Simulation summary

According to DFT-PBEsol, ordered Mg0.5Cd0.5Se in I-42d, tetragonal has a polycrystalline shear modulus in the Voigt-Reuss-Hill approximation of 15.01 GPa, a VRH Young's modulus of 40.92 GPa, an elastic stiffness c11 of 60.70 GPa, an elastic stiffness c12 of 43.96 GPa and an elastic stiffness c13 of 44.20 GPa. At the MACE-MPA-0 (machine-learned potential) level, La4GeAsTe2 in P2/m, monoclinic shows a mean atomic volume of 32 Å^3/atom. According to BLYP, In3S4 in Fd-3m (+0.5% uniaxial strain along [001]) has a mean density of states in a window of roughly ±0.4 eV centred on EF of 0.336 states/eV per atom. According to DFT (r2SCAN), Y4Ag4Se3STe4 in Pm, monoclinic (sheared by +3.6% between the [001] and [010] axes) has a me* of 0.56 m_e. According to DFT (LDA), Fe3ZnGe2 in P6/mmm, hexagonal has a net spin moment of 0.8 μB per atom. At the DFT (LDA) level, PtZr2S3Se3 in R3, rhombohedral shows a harmonic average of the effective mass of holes over crystal directions of 0.375 m_e and a median optical transition energy of 2.372 eV. At the r2SCAN+rVV10 level, ZrHf3SSe7 in Cm shows a crystal density of 6.712 g cm⁻³, an average nearest-neighbor distance ⟨dNN⟩ of 2.637 Å, a lattice parameter a of 25.54 Å, a b-axis length of 3.744 Å, a lattice constant c of 6.483 Å and a ∠(a, c) of the conventional cell of 104.7 degrees. According to PET-OMat-S (machine-learned potential), Ti5Rh4Co in P4/mmm has a bulk modulus of 178 GPa. According to PET-OMat-S (machine-learned potential), Hf2WCo3AlGe2 in Pm, monoclinic (remark: without LO-TO splitting) has a highest phonon wavenumber at q = 0 (without LO–TO splitting) of 399 cm^-1. According to PET-OMAD-S (machine-learned potential), Ti4C3Bi in R-3m, rhombohedral has a formation energy from the elements of -0.8 eV per atom. According to DFT (r2SCAN), Fe3Ir13 in Amm2 has a net spin moment of 0.6 μB per atom. According to DFT-PBEsol, Hg2SnGeP4 in I-4, tetragonal has a formation energy from the elements of 0.0 eV per atom. At the DFT (r2SCAN) level, Zr2HgGa in P4/mmm (on the lattice of Zr2HgAl) shows a calculated E_gap of 0.0 eV. According to hybrid DFT (HSE06), Sn3Pb3S2Te4 in Pm, monoclinic (uniaxially strained by +1% along [100], zero transverse strain) has a calculated E_gap of 0.3 eV. According to DFT (r2SCAN), ScGa2YN4 in Pmm2 has a mean atomic volume of 14 Å^3/atom. At the GAM level, NbMoSe4 in Amm2 (remark: doubtful: it includes the strain energy of another functional's geometry) shows a total-energy difference E − E(ordered Pmmn) of -0.562 meV atom⁻¹. According to DFT-PBEsol, Cd4ZnS4Se in R3m has a calculated E_gap of 1.0 eV. At the HSE06+D3 level, Xe in Fm-3m, cubic (under an applied pressure of 4 GPa) shows a bulk modulus of 20 GPa. Experiment gives Xe (solid, Fm-3m) at ambient pressure a bulk modulus of 3.6 GPa (low-temperature solid). At the PET-MAD-S 1.6 (machine-learned potential) level, ZrTa3C4 in Pm-3m, cubic shows a formation energy from the elements of -0.8 eV per atom. According to hybrid DFT (HSE06), Au4In3Sn3Sb2 in R3m (-0.5% biaxial strain in the (0001) plane) has a mean atomic volume of 25 Å^3/atom. At the PBEsol+DMFT level, Hf6CoSe2 in P-62m (+2.4% uniaxial strain along [1-100], other dimensions held) shows a long-time d-shell moment in the paramagnet (maximum over sites) of 0.102 μ_B, a max. d-shell μ_inst of 1.440 μ_B and an effective mass enhancement of 1.046. According to hybrid DFT (HSE06), Cs3RbIr2Cl2Br10 in Pmm2, orthorhombic (under an applied pressure of 8 GPa) (remark: doubtful: the run may have ended in a false, metastable or unconverged electronic or spin state) has a maximum local spin moment of 0.000 μ_B. According to BLYP, AuAg in P21/m, monoclinic (remark: doubtful: it includes the strain energy of another functional's geometry) has a formation energy from the elements of 0.1 eV per atom. Measurements on Ag0.5Au0.5 (alloy, Fm-3m) find a formation enthalpy of -0.95 kcal/mol (solid solution). According to DFT-PBEsol, ZnInGaSe2Te2 in C2 has an isotropic aggregate VS of 1.863 km/s and a Debye temperature (elastic) of 202.2 K. According to DFT-PBEsol, LiBGeS4 in C2, monoclinic has a calculated E_gap of 1.3 eV. At the hybrid DFT (HSE06) level, NaLiBeGeSe4 in I-4, tetragonal (uniaxially strained by +1% along [001], zero transverse strain) shows a me* of 0.69 m_e. According to DFT-PBEsol, ordered LiCd0.5Mg0.5 in F-43m, cubic has a bulk modulus of 32 GPa. According to DFT (r2SCAN), Sc4PSe3 in I4/mmm, tetragonal (in the Sc4AsSe3 lattice) has a bulk modulus of 81 GPa. According to r2SCAN+D3(BJ), Ca3Fe2O5Br2 in I4/mmm, tetragonal ((001) in-plane biaxial strain of -1.5%) has a lattice parameter a of 3.798 Å, a lattice constant c of 25.43 Å, a crystal density of 4.271 g cm⁻³, an average nearest-neighbor distance ⟨dNN⟩ of 2.242 Å, a shortest O–X distance (X in the first shell) of 1.911 Å and a distance from oxygen to the furthest atom in its first coordination sphere of 1.915 Å. At the DFT-PBEsol level, YRh2P2 in P4/nmm, tetragonal (under uniaxial strain of +2% in the [001] direction) shows a mean density of states in a window of roughly ±0.2 eV centred on EF of 0.463 states/eV per atom, a ΔE vs. the undeformed cell of 2.740 meV atom⁻¹ and a tension-positive uniaxial stress of 3.098 GPa. At the DFT (r2SCAN) level, PdTa2O6 in Cmmm, orthorhombic shows a mean atomic volume of 12 Å^3/atom. According to HSEsol, PdLi8 in I4/mmm, tetragonal has a calculated E_gap of 0.0 eV.